crystal, symmetry, case, theory, remark, result
Ag3NbO4, #121, -, hybrid DFT (HSE06), -, calculated smallest direct gap 2.085 eV
In3GaTe4, -, "sheet, -0.75% uniaxial strain along a shortest lattice vector", DFT (r2SCAN), doubtful, ionization energy 5.6 eV
Mg2STe3Zn2, #160, -, WC, -, calculated VBM–CBM gap 0.6 eV
Zr6FeSb2, P-62m, -, DFT (r2SCAN), -, density of states within about 0.2 eV of the Fermi energy 0.952 states/eV per atom; Hill-averaged shear modulus G_H 65.19 GPa; modulus of elasticity (Hill average) 165.7 GPa; elastic tensor component C11 205.5 GPa; elastic tensor component C12 91.94 GPa; elastic tensor component C13 76.32 GPa
N5Nb2Ta2V, #187, +3% (0001) biaxial strain, SCAN, -, calculated VBM–CBM gap 0.0 eV
As2B4NP, #115, -, AM05, doubtful: the gap is so narrow that the bands may be inverted, m_h* (harmonic average over directions) 0.273 mₑ
GaAl4P2As3, R3m, +1.8% shear strain between [11-20] and [0001], DFT (PBEsol), -, calculated VBM–CBM gap 1.1 eV
C3H5N9, P-1, -, rVV10, doubtful, m_h* (harmonic average over directions) 5.439 mₑ
Pb2SSnTe2, #15, -, PET-OMat-S (machine-learned potential), -, "Hill-averaged shear modulus G_H 20.72 GPa; modulus of elasticity (Hill average) 53.59 GPa; highest Gamma-point phonon wavenumber of the calculated cell 165.1 1/cm; energy difference ΔE with respect to the Imm2 ordered configuration 0.934 meV/atom; Poisson's ratio (Voigt–Reuss–Hill average) 0.293; speed of sound (longitudinal, polycrystalline) 3.150 km s⁻¹"
HgMg2S5Zn2, #119, -, r²SCAN-L, -, effective mass of electrons 0.24 mₑ
BiDyO6Sr2, #225, P = 4 GPa, DFT (PBEsol), -, density of states within about 0.2 eV of the Fermi energy 0.357 states/eV per atom; spin polarization near the Fermi level -98.39 %; largest local spin magnetic moment μ_spin 4.894 μ_B
MgCdMn4S2Se4, P1, on the lattice of MgCdZn4S2Se4, DFT (PBEsol), -, density of states within about 0.4 eV of the Fermi energy 0.302 states/eV per atom; spin polarization near the Fermi level -47.69 %; largest local spin magnetic moment μ_spin 4.190 μ_B